Simulation summary

| Crystal | Symmetry | Method | Result |
|---|---|---|---|
| Cs₂LiVCl₆ | P3̄m1 | r2SCAN+SOC | m_orb(V) for M ∥ [0.01 −0.16 1] -0.034 μB; m_orb(V) for M ∥ [1 0.97 0.09] -0.033 μB |
| VNiIr₂ | P4/mmm | r2SCAN+SOC | orbital moment μ_L of Ni for spins parallel to the c axis 0.015 μB; orbital moment μ_L of Ir for spins parallel to the c axis 0.035 μB; V orbital moment for magnetization along the a axis -0.010 μB; Ni orbital moment for magnetization along the a axis -0.002 μB; Ir orbital moment for magnetization along the a axis 0.044 μB |